DFT results

- Nb₂W₄Mo₃ (space group P-3m1): DFT-PBEsol elastic modulus C33 409.2 GPa, elastic modulus C44 140.7 GPa, Poisson's ratio (Voigt–Reuss–Hill average) 0.307, aggregate compressional wave velocity V_P 5.589 km/s, polycrystalline shear wave velocity 2.950 km/s, Debye temperature (elastic) 390.4 K
- BaGe2 (space group I41/amd), on the lattice of BaSi2: DFT (r2SCAN) DOS within ~0.2 eV of E_F 0.320 states/eV per atom, ρ_0λ averaged over transport directions 29.77 10⁻¹⁶ Ω m², ρλ figure of merit for basal-plane transport 25.62 10⁻¹⁶ Ω m²
- Hf2PtSe6 (space group R-3): HSE06+D3(BJ) theoretical band gap 1.20 eV
- Ti₃Mo₃Ge₂Si (space group P-62m), -2% uniaxial strain along [0001]: PET-MAD-S 1.6 (machine-learned potential) softest optical mode frequency at q = 0 (negative if unstable) 131.4 cm⁻¹
- EuCuCoP₂ (space group I-4m2): DFT (r2SCAN) (remark: without LO-TO splitting) highest Γ-point phonon frequency 326 cm⁻¹
- RbMoTeO6 (space group P312), -0.5% uniaxial strain along [0001]: DFT-PBEsol mean atomic volume 16.8 Å³/atom
- Ba₂AuSb (space group R-3m): DFT-PBEsol theoretical direct band gap 0.856 eV
- Cs₂ThCl₄I₂ (space group C2/m): SevenNet-0+D3(BJ) (machine-learned potential) ΔH_f -2.15 eV atom⁻¹
- GaIn3As3Sb (space group P3m1): DFT-PBEsol softest optical mode frequency at q = 0 (negative if unstable) 28.08 cm⁻¹
- AlPt₂In (space group Cmcm): HISS theoretical band gap 0.00 eV
- W₄ZnGeC₂ (space group P-6m2): PET-OMAD-S (machine-learned potential) ΔH_f 0.11 eV atom⁻¹
- SrO₃ (space group Aea2), at 15 GPa: DFT-PBEsol softest optical mode frequency at q = 0 (negative if unstable) 26.75 cm⁻¹, average ε_∞ 3.378, directionally averaged long-wavelength refractive index 1.838